First-principles data

Compound; Case; Functional; Remark; Result
the (41-53) twin boundary in hcp Ru; -; r²SCAN + Landauer transport; this method missed its lab check; "specific resistance 0.655 fΩ m²; mean reflection coefficient for electrons 50.6 %; Landauer conductance per unit cross-sectional area 0.7717 ×10¹⁵ S/m²"
the (22-41) twin boundary in WC-type MoP; -; r²SCAN + Landauer transport; this method missed its lab check on pure metals' clean boundaries; "specific resistance 3.59 fΩ m²; mean reflection coefficient for electrons 68.8 %; Landauer conductance per unit cross-sectional area 0.1917 ×10¹⁵ S/m²"
hcp Ti(0001) / C54 TiSi2(001) junction; listed from the bottom up, matched at 19:7 surface cells, strained by up to 0.9%, each crystal's close-packed rows turned from the last one's by 11°, with a the shortest axis and c the longest; r²SCAN + Landauer transport; "this method missed its lab check on sharp joins of pure metals; an idealized interface; may not be converged"; "specific resistance 3.82 fΩ m²; average electron reflection coefficient, incident from the bottom Ti 73.4 %; R̄ for electrons incident from the upper TiSi2 65.5 %; Landauer conductance per unit cross-sectional area 0.1818 ×10¹⁵ S/m²"
interface between NaCl-type TiC(001) and fcc Ir(111); listed from the bottom up, matched at 11:16 surface cells, strained by up to 1%, each crystal's close-packed rows turned from the last one's by 4°; PBEsol + SOC + Landauer transport; "the same calculation in r2SCAN missed its lab check on sharp joins of pure metals; an idealized interface"; "specific resistance 3.36 fΩ m²; mean electron reflectivity (incidence from the lower TiC) 38.6 %; average electron reflection coefficient, incident from the top Ir 89.5 %; Landauer conductance per unit cross-sectional area 0.1905 ×10¹⁵ S/m²"
the Σ35 (513)[11-2] symmetric tilt grain boundary in rock-salt TaC; -; r²SCAN + Landauer transport; "this method missed its lab check on pure metals' clean boundaries; may not be converged"; "specific resistance 1.13 fΩ m²; mean reflection coefficient for electrons 55.0 %; Landauer conductance per unit cross-sectional area 0.4872 ×10¹⁵ S/m²"
the asymmetric 21.8° grain boundary (1 -5 3)/(1 -17 5) (Σ21) in CsCl-type NiAl; -; LAK + Landauer transport; "the same calculation in r2SCAN missed its lab check on pure metals' clean boundaries; may depend on the cell's size"; "specific resistance 0.699 fΩ m²; average probability that an electron coming from the (1 -5 3) grain is reflected 42.4 %; average probability that an electron coming from the (1 -17 5) grain is reflected 40.5 %; Landauer conductance per unit cross-sectional area 0.5929 ×10¹⁵ S/m²"
Σ33 (441)[1-10] symmetric tilt grain boundary in CsCl-type RuAl; -; PBEsol + Landauer transport; the same calculation in r2SCAN missed its lab check on pure metals' clean boundaries; "specific resistance 0.776 fΩ m²; mean reflection coefficient for electrons 51.5 %; Landauer conductance per unit cross-sectional area 0.6644 ×10¹⁵ S/m²"
the Σ27 (115)[1-10] symmetric tilt grain boundary in bcc Mo; -; LAK + Landauer transport; the same calculation in r2SCAN missed its lab check; "specific resistance 0.861 fΩ m²; mean reflection coefficient for electrons 50.6 %; Landauer conductance per unit cross-sectional area 0.5883 ×10¹⁵ S/m²"
the bcc Mo(110) / fcc Ir(111) junction; listed from the bottom up, matched at 11:12 surface cells, strained by up to 1.8%, each crystal's close-packed rows turned from the last one's by 13°; PBEsol + Landauer transport; "the same calculation in r2SCAN missed its lab check; an idealized interface"; "specific resistance 0.925 fΩ m²; average electron reflection coefficient, incident from the bottom Mo 48.0 %; average electron reflection coefficient, incident from the top Ir 67.4 %; Landauer conductance per unit cross-sectional area 0.6244 ×10¹⁵ S/m²"
Σ59 (553)[1-10] symmetric tilt grain boundary in fcc Au; -; r²SCAN + Landauer transport; this method missed its lab check; "specific resistance 0.292 fΩ m²; mean reflection coefficient for electrons 20.2 %; Landauer conductance per unit cross-sectional area 0.6898 ×10¹⁵ S/m²"
bcc Mo(110) / 3 atomic planes of Ta-terminated rock-salt TaN(111) / CsCl-type NiAl(110) junction; listed from the bottom up, matched at 6:5:4 surface cells, strained by up to 3.6%, each crystal's close-packed rows turned from the last one's by 19° then 25°; PBEsol + Landauer transport; "the same calculation in r2SCAN missed its lab check on sharp joins of pure metals; an idealized interface"; "specific resistance 2.00 fΩ m²; average electron reflection coefficient, incident from the bottom Mo 70.3 %; R̄ for electrons incident from the upper NiAl 67.6 %; Landauer conductance per unit cross-sectional area 0.3446 ×10¹⁵ S/m²"
CsCl-type IrAl(110) with 7.9 N/nm² at its interface with another CsCl-type IrAl(110); listed from the bottom up, close-packed rows parallel; PBEsol + SOC + Landauer transport; "the same calculation in r2SCAN missed its lab check on sharp joins of pure metals; an idealized interface; a lower structure may exist"; "specific resistance 8.15 fΩ m²; mean reflection coefficient for electrons 71.1 %; Landauer conductance per unit cross-sectional area 0.08715 ×10¹⁵ S/m²"
metal-to-metal interface of bcc W(001) with an interfacial Cl dose of 8.3 × 10¹⁴ at/cm²; listed from the bottom up, close-packed rows parallel; LAK + Landauer transport; "the same calculation in r2SCAN missed its lab check on sharp joins of pure metals; an idealized interface"; "specific resistance 2.08 fΩ m²; mean reflection coefficient for electrons 61.7 %; Landauer conductance per unit cross-sectional area 0.2971 ×10¹⁵ S/m²"
[111] asymmetric tilt GB, 56.4°, (-5 9 -4)/(-18 7 11), in fcc Rh; -; LAK + Landauer transport; "the same calculation in r2SCAN missed its lab check; may depend on the cell's size; a form of nearly equal energy has another resistance; may not be converged"; "specific resistance 0.394 fΩ m²; average probability that an electron coming from the (-5 9 -4) grain is reflected 47.7 %; average probability that an electron coming from the (-18 7 11) grain is reflected 48.0 %; Landauer conductance per unit cross-sectional area 1.214 ×10¹⁵ S/m²"
θ-CuAl2 grain boundary (asymmetric, 90°, planes (-7 -4 5)/(1 -2 1)); -; LAK + Landauer transport; the same calculation in r2SCAN missed its lab check on pure metals' clean boundaries; "specific resistance 0.889 fΩ m²; average probability that an electron coming from the (-7 -4 5) grain is reflected 45.9 %; average probability that an electron coming from the (1 -2 1) grain is reflected 44.9 %; Landauer conductance per unit cross-sectional area 0.5110 ×10¹⁵ S/m²"
the Σ35 (513)[11-2] symmetric tilt grain boundary in bcc Ta; -; LAK + Landauer transport; "the same calculation in r2SCAN missed its lab check; may depend on the cell's size"; "specific resistance 1.09 fΩ m²; mean reflection coefficient for electrons 64.1 %; Landauer conductance per unit cross-sectional area 0.5906 ×10¹⁵ S/m²"
the fcc Ir(111) / L10 TiAl(101) junction; listed from the bottom up, matched at 4:2 surface cells, strained by up to 2.5%, close-packed rows parallel; r²SCAN + Landauer transport; "this method missed its lab check on sharp joins of pure metals; an idealized interface; its magnetic state is unsure"; "specific resistance 1.31 fΩ m²; average electron reflection coefficient, incident from the bottom Ir 74.9 %; R̄ for electrons incident from the upper TiAl 46.0 %; Landauer conductance per unit cross-sectional area 0.4598 ×10¹⁵ S/m²"
Σ21 (4-21)[11-2] symmetric tilt grain boundary in fcc Ag; -; PBEsol + Landauer transport; the same calculation in r2SCAN missed its lab check; "specific resistance 0.113 fΩ m²; mean reflection coefficient for electrons 9.02 %; Landauer conductance per unit cross-sectional area 0.7999 ×10¹⁵ S/m²"
the (30-32)[1-210] symmetric tilt grain boundary in hcp Zr; -; LAK + Landauer transport; "the same calculation in r2SCAN missed its lab check; a lower structure may exist; may depend on the cell's size"; "specific resistance 2.21 fΩ m²; mean reflection coefficient for electrons 51.5 %; Landauer conductance per unit cross-sectional area 0.2332 ×10¹⁵ S/m²"
interlayer of chlorine (6.7 atoms/nm²) sandwiched between two (0001) surfaces of C40-type NbSi2; listed from the bottom up, close-packed rows parallel; PBEsol + Landauer transport; "the same calculation in r2SCAN missed its lab check on sharp joins of pure metals; an idealized interface"; "specific resistance 8.03 fΩ m²; mean reflection coefficient for electrons 74.1 %; Landauer conductance per unit cross-sectional area 0.09232 ×10¹⁵ S/m²"
the asymmetric 103° grain boundary (1 3 -3)/(2 0 -3) in C54 TiSi2; with a the shortest axis and c the longest; r²SCAN + Landauer transport; "this method missed its lab check on pure metals' clean boundaries; a form of nearly equal energy has another resistance"; "specific resistance 1.44 fΩ m²; mean reflection coefficient for electrons 47.3 %; Landauer conductance per unit cross-sectional area 0.3275 ×10¹⁵ S/m²"
(42-61) twin boundary in WC-type WC; -; LAK + Landauer transport; "the same calculation in r2SCAN missed its lab check on pure metals' clean boundaries; a lower structure may exist"; "specific resistance 11.0 fΩ m²; mean reflection coefficient for electrons 69.2 %; Landauer conductance per unit cross-sectional area 0.06269 ×10¹⁵ S/m²"
the (110) twin boundary in B20 CoSi; -; PBEsol + Landauer transport; "the same calculation in r2SCAN missed its lab check on pure metals' clean boundaries; a lower structure may exist; sensitive to the cell, as the crystal has few channels; may not be converged"; "specific resistance 17.6 fΩ m²; mean reflection coefficient for electrons 57.1 %; Landauer conductance per unit cross-sectional area 0.03241 ×10¹⁵ S/m²"
(11-21)[1-100] symmetric tilt GB in hcp Os; -; LAK + Landauer transport; the same calculation in r2SCAN missed its lab check; "specific resistance 0.587 fΩ m²; mean reflection coefficient for electrons 41.7 %; Landauer conductance per unit cross-sectional area 0.7116 ×10¹⁵ S/m²"
Σ9 (111)/(-1-15) [1-10] asymmetric tilt boundary in an fcc iridium bicrystal; -; PBEsol + SOC + Landauer transport; the same calculation in r2SCAN missed its lab check; "specific resistance 0.539 fΩ m²; average probability that an electron coming from the (111) grain is reflected 48.6 %; average probability that an electron coming from the (-1-15) grain is reflected 51.9 %; Landauer conductance per unit cross-sectional area 0.9324 ×10¹⁵ S/m²"
the fcc Rh(111) / 1 atomic plane of rock-salt TiN(001) / fcc Rh(111) junction; listed from the bottom up, matched at 16:11:16 surface cells, strained by up to 1.6%, each crystal's close-packed rows turned from the last one's by 4° then 4°, the two leads twinned; PBEsol + Landauer transport; "the same calculation in r2SCAN missed its lab check on sharp joins of pure metals; an idealized interface"; "specific resistance 0.792 fΩ m²; mean reflection coefficient for electrons 63.7 %; Landauer conductance per unit cross-sectional area 0.8038 ×10¹⁵ S/m²"
(332)[1-10] symmetric tilt grain boundary in C11b MoSi2; -; LAK + Landauer transport; "the same calculation in r2SCAN missed its lab check on pure metals' clean boundaries; sensitive to the cell, as the crystal has few channels"; "specific resistance 19.7 fΩ m²; mean reflection coefficient for electrons 67.9 %; Landauer conductance per unit cross-sectional area 0.03453 ×10¹⁵ S/m²"
4 atomic planes of cubic (rock-salt) HfN(001) sandwiched between two fcc Rh(111) electrodes; listed from the bottom up, matched at 5:3:5 surface cells, strained by up to 1.9%, each crystal's close-packed rows turned from the last one's by 14° then 14°, the two leads twinned; PBEsol + Landauer transport; "the same calculation in r2SCAN missed its lab check on sharp joins of pure metals; an idealized interface"; "specific resistance 16.3 fΩ m²; mean reflection coefficient for electrons 97.3 %; Landauer conductance per unit cross-sectional area 0.05974 ×10¹⁵ S/m²"
asymmetric 33.6° grain boundary (-2 -13 5)/(-3 -3 2) (Σ33) in CsCl-type RhAl; -; r²SCAN + Landauer transport; "this method missed its lab check on pure metals' clean boundaries; a form of nearly equal energy has another resistance"; "specific resistance 3.65 fΩ m²; average probability that an electron coming from the (-2 -13 5) grain is reflected 62.0 %; average probability that an electron coming from the (-3 -3 2) grain is reflected 60.5 %; Landauer conductance per unit cross-sectional area 0.1677 ×10¹⁵ S/m²"
the extrinsic stacking fault on (1 1 1) with displacement vector 1/6[1 1 -2] on each of two planes in fcc Al; -; LAK + Landauer transport; the same calculation in r2SCAN missed its lab check; "specific resistance 0.130 fΩ m²; mean reflection coefficient for electrons 15.1 %; Landauer conductance per unit cross-sectional area 1.166 ×10¹⁵ S/m²"
Σ5 (310)[001] symmetric tilt grain boundary in fluorite CoSi2; -; r²SCAN + Landauer transport; "this method missed its lab check on pure metals' clean boundaries; a lower structure may exist"; "specific resistance 2.36 fΩ m²; mean reflection coefficient for electrons 65.2 %; Landauer conductance per unit cross-sectional area 0.2765 ×10¹⁵ S/m²"
L12 Al3Sc(111) / 6 atomic planes of rock-salt TiN(001) / L12 Al3Sc(111) junction; listed from the bottom up, matched at 3:10:3 surface cells, strained by up to 2.3%, close-packed rows parallel, the two leads aligned; PBEsol + Landauer transport; "the same calculation in r2SCAN missed its lab check on sharp joins of pure metals; an idealized interface"; "specific resistance 4.53 fΩ m²; mean reflection coefficient for electrons 71.2 %; Landauer conductance per unit cross-sectional area 0.1570 ×10¹⁵ S/m²"